First-principles data

AM05 predicts that monoclinic Mg₂GeSiO₆ (Cc, #9) has an electron effective mass of 0.42 m_e.

PBE+rVV10L predicts that monoclinic Y₆ScInN₈ (P2/m, #10) (under biaxial strain of +1% in the (001) plane) has an electron effective mass of 0.24 m_e.